First-principles data

Calculations on orthorhombic CFe$_2$PZr (space group Cmcm, No. 63) with DFT (r2SCAN) yield a heat of formation of -0.58 eV/atom. With DFT (r2SCAN), we obtain for rhombohedral F$_3$Sn (space group R$\bar{3}$, No. 148) a heat of formation of -2.58 eV/atom. With r2SCAN+rVV10, we obtain for CdP2H6I2 (space group C2/m) a heat of formation of -0.24 eV/atom. Calculations on rhombohedral Se$_3$Ta$_2$ (space group R3m, No. 160) with r2SCAN+rVV10 yield a heat of formation of -0.89 eV/atom. With DFT (PBE), we obtain for triclinic Na$_2$O$_6$SiTe (space group P$\bar{1}$, No. 2) a heat of formation of -1.75 eV/atom. With DFT (PBE), we obtain for Hg5In2Te8 (space group P-4m2) a heat of formation of -0.19 eV/atom. With DFT (r2SCAN), we obtain for CaCu5-type Cu$_5$Sr a heat of formation of -0.05 eV/atom. Calculations on tetragonal OsTi$_2$ (space group I4/mmm, No. 139) with DFT (PBE) yield a heat of formation of -0.48 eV/atom.